DFT results

GFN1-xTB (tight binding) gives WNbSSe$_3$ [P3m1] (+1.6% biaxial strain in the (0001) plane, other dimensions held) (remark: doubtful: it relaxed to a cell whose proportions differ from the given one's by over 8%) a density of states within about 0.2 eV of the Fermi level of 0.823 states/eV per atom, an energy relative to the unstrained cell of 4.743 meV/atom and a mean in-plane stress, positive in tension of 2.546 GPa. PET-OMat-S (machine-learned potential) gives Fe$_3$SnGe$_2$ [P6/mmm] a lowest optical phonon at the zone centre (negative if imaginary) of 72.38 cm⁻¹. DFT-r2SCAN gives ordered K<sub>0.75</sub>Rb<sub>0.25</sub>SrBi [I4mm] a volume of 46.6 Å³/atom. DFT-r2SCAN predicts that AlRuY [P$\bar{6}$m2] has a density of states within about 0.2 eV of the Fermi level of 0.593 states/eV per atom, a mean Fermi velocity of 5.059 10⁵ m/s, a Drude plasma energy (mean over directions) of 4.946 eV, a Drude plasma energy (in the basal plane) of 5.663 eV, a Drude plasma energy (along c) of 3.042 eV and a resistivity times mean free path, ρλ (mean over directions) of 11.49 10⁻¹⁶ Ω m². DFT-r2SCAN predicts that AuLiP$_2$ [C2/m] has a computed smallest direct gap of 1.638 eV. DFT-HSE06 predicts that SnHgPb$_3$S$_5$ [R3m] has a volume of 24.9 Å³/atom. MACE-MPA-0 (machine-learned potential) gives BaZrP2O8 [P-3m1] a formation energy of -3.00 eV/atom. GW (G0W0 from HSE06) predicts that Ga$_2$BP$_3$ [P3m1] has a computed smallest direct gap of 1.979 eV.